Computed values

Crystal; Symmetry; System; Method; Remark; Substitution energy [eV]
CsKIn2Pb2; P4mm; Sr substituting for K, 1 in 4; PET-OMAD-S (machine-learned potential); -; -0.65
Au4In7Bi; P-43m; Zn substituting for In (site 1 of 3), 1 in 14; SG4; -; 0.34
Ta3B2; #127; Ni_Ta center (6-fold site), 1 in 18; SevenNet-l3i5 (machine-learned potential); -; 2.30
α-ditantalum carbide; #164; Sc_Ta center, 1 in 18; SCAN+rVV10; doubtful: it includes the strain energy of another functional's geometry; 0.40
HfZr2TiSe8; P3m1; In substituting for Zr (site 1 of 2), 1 in 8; optB88-vdW; doubtful: it includes the strain energy of another functional's geometry; 3.88
Au3Ag7In2; P3m1; Pb substituting for Ag (site 1 of 7), 1 in 28; r²SCAN+SOC; doubtful: it includes the strain energy of another functional's geometry; 0.31
Cd2Zn2SSe3; #38; Al_Cd center, 1 in 8; DFT-r2SCAN; -; 0.55
D022 Pd3In; -; Ti_Pd center (site 2 of 2), 1 in 24; PET-OMat-S (machine-learned potential); -; -0.59
Sc3AuIn2; P4/mmm; Zn substituting for In, 1 in 8; r²SCAN+SOC; doubtful: it includes the strain energy of another functional's geometry; 0.30
Ba3Pt7Ga2; #12; Al_Pt center (6-fold site), 1 in 21; DFT-HSE06; doubtful: it includes the strain energy of another functional's geometry; 0.04
CuBC4N4 (copper(I) tetracyanoborate); #215; Bi_C center, 1 in 16; SevenNet-0 (machine-learned potential); -; 3.75
Si2Se; -; Bi_Se center in a sheet, 1 in 16; SevenNet-0+D3(BJ) (machine-learned potential); -; 1.09